Within PBE0-D3(BJ)//ωB97X-D3(BJ), the gas-phase dissociative ionization e⁻ + SbH2Et → SbHEt + H⁺ + 2 e⁻ (remark: not checked against measurements) is found to have a thermochemical threshold energy at 0 K of 16.36 eV.
the gas-phase dissociative ionization e⁻ + SeMe(SH) → SeMe + SH⁺ + 2 e⁻ was studied in ωB97M-V//ωB97X-D3(BJ) (remark: not checked against measurements), where its thermochemical threshold energy at 0 K equals 12.75 eV.